Within r²SCAN+rVV10, the ligand transfer F* + Al(CH3)3 → CH3* + AlF(CH3)2, which hands CH3 to a top Zn atom (originally bonded to 5 F) on ZnF₂(110) (1.65 nm² cell) (remark: not checked against measurements) is found to have an energy of the most strongly bound state found relative to the separated reactants of -2.15 eV and a ΔE_rxn from the most strongly bound state found to the separated products of 2.28 eV.
Within HSE06-D3(BJ)//r²SCAN+rVV10, the ligand transfer F* + GeCl4 → Cl* + GeFCl3, which hands Cl to a top Al atom (originally bonded to 2 O and 2 F) on α-Al₂O₃(0001) slab with a fluorinated surface holding 10.2 F per nm² (1.37 nm² cell) (remark: not checked against measurements; the starting site has a lower form) is found to have an energy of the most strongly bound state found relative to the separated reactants of -0.64 eV and a ΔE_rxn from the most strongly bound state found to the separated products of 0.90 eV.